Compound & Symmetry & Theory & Remark & Cell volume per atom [Å^3/atom] \\
\hline
Pd₂Au₃In₈ & #65 & PET-OMat-S (machine-learned potential) & - & 22.7 \\
VW₂Cr₃ & #123 & DFT-r2SCAN & - & 13.2 \\
Ti₃InS₆ & #148 & DFT-PBEsol & - & 21.3 \\
Pt3Ge & I4/mcm & DFT-PBEsol & - & 15.0 \\
Co2Al3 & I4/mmm & DFT-PBEsol & - & 12.1 \\
Ga₃AlPN₂As & #6 & DFT (LDA) & - & 15.5 \\
W₂O₃I₂Br₂ & #1 & r2SCAN+rVV10 & - & 24.5 \\
Cu₈P & #139 & DFT-PBEsol & - & 11.4 \\
K2Na3LiNi2O4 & C222 & PET-OMat-S (machine-learned potential) & - & 16.1 \\
PtNi₂PdGe₂Si₂ & #107 & DFT-PBEsol & - & 13.6 \\
Hf₃MoN₄ & #12 & SOGGA & - & 10.9 \\
MgFe₃O₅ & #63 & PET-OMat-S (machine-learned potential) & not the ground state & 10.3 \\